First-principles data

With r2SCAN with HSE06 band edges, we obtain for interstitial Ag in ZrO2 in Pca21 (with the pure elements as reservoirs) (remark: a lower state may be missing; not checked against measurements) an energy of defect formation with the Fermi level at the gap centre of 5.43 eV and a favoured charge state with the Fermi energy at the middle of the band gap of 1 e. With RPBE//rev-vdW-DF2, we obtain for the dissociation step *CNC(CH2)NC → *CH2CNC + *CN on the (111) facet of Ni a transition-state energy relative to the adsorbed reactant of 1.95 eV. With transition-state theory on PBE0-D3(BJ), we obtain for the gas-phase reaction IrF5 + H2 → IrHF4 + HF (remark: not checked against measurements; oxidative addition wasn't searched) a lg(k′/s⁻¹) at 200 °C and 100 Pa coreactant partial pressure, pseudo-first-order of 4.1, a lg(k′/s⁻¹) at 300 °C and 100 Pa coreactant partial pressure, pseudo-first-order of 3.9 and a lg(k′/s⁻¹) at 400 °C and 100 Pa coreactant partial pressure, pseudo-first-order of 3.9. With r2SCAN+rVV10, we obtain for the band of the O-C stretch of CH3 bonded to O (3 modes per cell) at the reacting site after the step N-H* + Hf(OMe)4 → N-Hf(OMe)3* + MeOH on β-Si3N4(0001) with surface densities of 6.0 nm⁻² for NH2 and 6.0 nm⁻² for NH (A_cell = 1.5 nm²) (remark: not checked against measurements; the product may have lower forms) a per-cell infrared absorption intensity for light polarized normal to the surface of 180 km/mol. With r2SCAN+rVV10//rev-vdW-DF2, we obtain for the reaction TaBr5(g) + 9/2 SiH3N(CH3)2(g) → TaSi2(s) + 9/2 CH3NCH2(g) + 5/2 SiBr2(g) + 9 H2(g) (remark: this method missed its lab check, putting depositions too far uphill) a reaction energy (electronic) of 9.84 eV, a reaction free energy at 200 °C with each gas at 1 bar of 2.22 eV, a reaction free energy at 300 °C with each gas at 1 bar of 0.88 eV and a reaction free energy at 400 °C with each gas at 1 bar of -0.48 eV. Calculations on the reaction Ir(C2H4)2Cp(g) + AlI3(g) + 1/2 H2(g) → IrAl(s) + CpH(g) + 2 C2H4(g) + 3/2 I2(g) with CCSD(T) with measured sublimation enthalpies and rev-vdW-DF2's formation energy of the solid yield a heat of reaction at 298 K (ΔH) of 1.57 eV. With ωB97M(2) with measured sublimation enthalpies, we obtain for the reaction RuCp2(g) + 5 N2H4(g) → Ru(s) + 10 HCN(g) + 10 H2(g) (remark: the same calculation in ωB97M-V missed its lab check) a heat of reaction at 298 K (ΔH) of 7.14 eV. With TASK on r2SCAN geometries, we obtain for Si (Fd-3m) doped with 0.781 at.% substitutional Al (3.9×10²⁰ cm⁻³) (neutral dopants in a periodic supercell, undoped r2SCAN lattice parameters, without SOC) (remark: the same calculation in HSE06 missed its lab check) an optical effective mass m*_opt (undoped host, rigid bands, same hole concentration) of 0.313 m0 and an unscreened free-carrier plasma energy from rigid emptying of the undoped host's valence bands to the same hole concentration of 1.31 eV. With PBE0-D3(BJ), we obtain for gaseous V(tBu)Cl3 a d(V-C), centre to ligand of 1.986 angstrom, a shortest V-Cl bond in the coordination sphere of the central atom of 2.159 angstrom, an upper end of the range of central V to ligand Cl distances of 2.176 angstrom, an intrinsic atomic orbital (IAO) charge of the central V atom of 1.17 e and a central-atom V charge from Bader charge analysis of 1.76 e. Calculations on the second intermediate along the pathway by which HF breaks the In–As bond of In(OH)2(H2O)-AsH2 (a cluster representing InAs) in water (3 further explicit waters, etchant at 1 mol/L, a path on which the metal first binds the new group; at this point: with the bond whole and a new group other than water on the metal) with B3LYP-D4/C-PCM yield an In-As bond distance (bond to the leaving group) of 2.772 angstrom, a new In–F bond length of 2.062 angstrom and a ∠(new ligand–central atom–leaving group) of 91 °. With rev-vdW-DF2//r2SCAN+rVV10, we obtain for Ge2H6 adsorbed on hydroxylated α-Al2O3(0001), with 15.3 bridging OH per nm² (coverage 0.73 per nm², intact) (remark: not checked against measurements) an adsorption energy E_ads (negative = exothermic) of -0.36 eV. With RPBE//rev-vdW-DF2, we obtain for SiI4 adsorbed on Si-terminated tetragonal MoSi2(112) (remark: the same calculation in rev-vdW-DF2 missed its lab check; an adsorbate has partly split; some starts fell apart, so it may be short-lived) an E_ads (negative if bound) of -0.79 eV and a formation energy relative to HI(g), SiH4(g) and H2(g) of -3.11 eV. Calculations on Sc-doped monoclinic Hf0.5Zr0.5O2 (P21/c) with Sc on 6.25% of cation sites and charge-compensating vacancies on 1.56% of O sites (on a (111) polar-phase template at +1% epitaxial strain, in its own energetically favored orientation, one Hf15Zr15Sc2O63 quasirandom configuration) with HSE06 on r2SCAN+rVV10 geometries (remark: not checked against measurements) yield a highest occupied state relative to that of the polar Pca2_1 film (anion alignment) of -0.22 eV and an E_CBM − E_CBM(polar Pca21 film), aligned at the anions of -0.16 eV. With optB88-vdW//rev-vdW-DF2, we obtain for HN(CH3)2 bound to the Si-terminated (210) face of HfSi (unit cell with b < c < a) (remark: the same calculation in rev-vdW-DF2 missed its lab check) an E_ads (negative if bound) of -1.59 eV and a formation energy relative to CH4(g), NH3(g) and H2(g) of 0.28 eV. Calculations on a Ru atom occupying a Ga lattice site (Ru_Ga) in zinc-blende GaAs (M_tot = 0 μ_B at q = +1, M_tot = 1 μ_B at q = 0) with HSE06 yield a mass-weighted structural difference ΔQ = (Σ m_i ΔR_i²)^½ between charge states +1 and 0 of 2.64 amu^½ Å and a maximum atomic displacement between charge states +1 and 0 of 0.13 angstrom. With rev-vdW-DF2, we obtain for chain-C6 adsorbed on Rh(111) (chain-C6: a chain of bare carbon atoms) a net QTAIM charge on the adsorbate of -0.96 e, a ΔΦ_ads at an area of 1.01 nm² per adsorbate of -0.26 eV and a wavenumber of the stiffest harmonic adsorbate mode of 1841 1/cm.